{"formula": "Co1 La1 Si3", "sg": "I4mm", "xc": "r2SCAN", "critical temperature for superconductivity with Coulomb parameter μ* = 0.10 [K]": 0.98, "critical temperature for superconductivity with Coulomb parameter μ* = 0.16 [K]": 0.12}
{"formula": "SrMgPd", "sg": "Pnma", "xc": "r2SCAN", "critical temperature for superconductivity with Coulomb parameter μ* = 0.10 [K]": 0.00, "critical temperature for superconductivity with Coulomb parameter μ* = 0.16 [K]": 0.00}
{"formula": "Cu1 Nb3 Ru4", "sg": "I4/mmm", "xc": "r2SCAN", "critical temperature for superconductivity with Coulomb parameter μ* = 0.10 [K]": 2.4, "critical temperature for superconductivity with Coulomb parameter μ* = 0.16 [K]": 0.70}
{"formula": "platinum", "xc": "r2SCAN", "critical temperature for superconductivity with Coulomb parameter μ* = 0.10 [K]": 2.5, "critical temperature for superconductivity with Coulomb parameter μ* = 0.16 [K]": 1.1}
{"formula": "La2Ru3RhSi4", "sg": "P-4m2", "xc": "r2SCAN", "critical temperature for superconductivity with Coulomb parameter μ* = 0.10 [K]": 0.00, "critical temperature for superconductivity with Coulomb parameter μ* = 0.16 [K]": 0.00}
{"formula": "Ba1 Pd1 Pt1 Sb2", "sg": "I4/mmm", "xc": "r2SCAN", "critical temperature for superconductivity with Coulomb parameter μ* = 0.10 [K]": 0.71, "critical temperature for superconductivity with Coulomb parameter μ* = 0.16 [K]": 0.14}
{"formula": "CaNi2Zn3", "sg": "P6/mmm", "xc": "r2SCAN", "critical temperature for superconductivity with Coulomb parameter μ* = 0.10 [K]": 0.17, "critical temperature for superconductivity with Coulomb parameter μ* = 0.16 [K]": 0.00}
{"formula": "zirconium triiodide", "sg": "P6_3/mcm", "xc": "PBEsol+SOC", "critical temperature for superconductivity with Coulomb parameter μ* = 0.10 [K]": 0.50, "critical temperature for superconductivity with Coulomb parameter μ* = 0.16 [K]": 0.11}
{"formula": "C15 CaPd2", "xc": "r2SCAN", "critical temperature for superconductivity with Coulomb parameter μ* = 0.10 [K]": 0.00, "critical temperature for superconductivity with Coulomb parameter μ* = 0.16 [K]": 0.00}
{"formula": "BaNi2Al9", "sg": "P6/mmm", "xc": "r2SCAN", "critical temperature for superconductivity with Coulomb parameter μ* = 0.10 [K]": 0.99, "critical temperature for superconductivity with Coulomb parameter μ* = 0.16 [K]": 0.16}
{"formula": "CoNiSi4", "sg": "R-3m", "xc": "r2SCAN", "critical temperature for superconductivity with Coulomb parameter μ* = 0.10 [K]": 0.00, "critical temperature for superconductivity with Coulomb parameter μ* = 0.16 [K]": 0.00}
{"formula": "La5 P4 S1", "sg": "Immm", "xc": "r2SCAN", "critical temperature for superconductivity with Coulomb parameter μ* = 0.10 [K]": 0.00, "critical temperature for superconductivity with Coulomb parameter μ* = 0.16 [K]": 0.00}
{"formula": "Ti3Al2O", "sg": "P4132", "xc": "r2SCAN", "critical temperature for superconductivity with Coulomb parameter μ* = 0.10 [K]": 0.37, "critical temperature for superconductivity with Coulomb parameter μ* = 0.16 [K]": 0.00}
{"formula": "As1 Cu3 S4", "sg": "P-43m", "xc": "r2SCAN", "critical temperature for superconductivity with Coulomb parameter μ* = 0.10 [K]": 0.00, "critical temperature for superconductivity with Coulomb parameter μ* = 0.16 [K]": 0.00}
{"formula": "Sc1 Zn2", "sg": "P6_3/mmc", "xc": "r2SCAN", "critical temperature for superconductivity with Coulomb parameter μ* = 0.10 [K]": 1.5, "critical temperature for superconductivity with Coulomb parameter μ* = 0.16 [K]": 0.35}
{"formula": "V2Mo5", "sg": "C2/m", "xc": "r2SCAN", "critical temperature for superconductivity with Coulomb parameter μ* = 0.10 [K]": 0.00, "critical temperature for superconductivity with Coulomb parameter μ* = 0.16 [K]": 0.00}
{"formula": "Ir5 Sn7", "sg": "I4mm", "xc": "PBEsol+SOC", "critical temperature for superconductivity with Coulomb parameter μ* = 0.10 [K]": 1.7, "critical temperature for superconductivity with Coulomb parameter μ* = 0.16 [K]": 0.57}
{"formula": "In2 Ir2 Sr1", "sg": "I4/mmm", "xc": "PBEsol+SOC", "critical temperature for superconductivity with Coulomb parameter μ* = 0.10 [K]": 0.00, "critical temperature for superconductivity with Coulomb parameter μ* = 0.16 [K]": 0.00}
{"formula": "half-Heusler MgCuBi", "xc": "r2SCAN", "critical temperature for superconductivity with Coulomb parameter μ* = 0.10 [K]": 0.00, "critical temperature for superconductivity with Coulomb parameter μ* = 0.16 [K]": 0.00}
{"formula": "Ge1 Hf2", "sg": "I4/mcm", "xc": "r2SCAN", "critical temperature for superconductivity with Coulomb parameter μ* = 0.10 [K]": 0.11, "critical temperature for superconductivity with Coulomb parameter μ* = 0.16 [K]": 0.00}
{"formula": "SrNiSn3", "sg": "I4mm", "xc": "r2SCAN", "critical temperature for superconductivity with Coulomb parameter μ* = 0.10 [K]": 0.13, "critical temperature for superconductivity with Coulomb parameter μ* = 0.16 [K]": 0.00}
{"formula": "In1 N1 Sc2", "sg": "P6_3/mmc", "xc": "r2SCAN", "critical temperature for superconductivity with Coulomb parameter μ* = 0.10 [K]": 0.33, "critical temperature for superconductivity with Coulomb parameter μ* = 0.16 [K]": 0.00}
{"formula": "Y3SnC", "sg": "Pm-3m", "xc": "r2SCAN", "critical temperature for superconductivity with Coulomb parameter μ* = 0.10 [K]": 0.00, "critical temperature for superconductivity with Coulomb parameter μ* = 0.16 [K]": 0.00}
{"formula": "N2 Ti1 Zr1", "sg": "P4/mmm", "xc": "r2SCAN", "critical temperature for superconductivity with Coulomb parameter μ* = 0.10 [K]": 20, "critical temperature for superconductivity with Coulomb parameter μ* = 0.16 [K]": 14}
{"formula": "Ca1 Cu2 Si2", "sg": "I4/mmm", "xc": "r2SCAN", "critical temperature for superconductivity with Coulomb parameter μ* = 0.10 [K]": 0.00, "critical temperature for superconductivity with Coulomb parameter μ* = 0.16 [K]": 0.00}
{"formula": "TiTaC2", "sg": "P4/mmm", "xc": "PBEsol+SOC", "critical temperature for superconductivity with Coulomb parameter μ* = 0.10 [K]": 3.6, "critical temperature for superconductivity with Coulomb parameter μ* = 0.16 [K]": 0.95}
{"formula": "Ba1 Ni2 Si2", "sg": "Cmcm", "xc": "r2SCAN", "critical temperature for superconductivity with Coulomb parameter μ* = 0.10 [K]": 0.00, "critical temperature for superconductivity with Coulomb parameter μ* = 0.16 [K]": 0.00}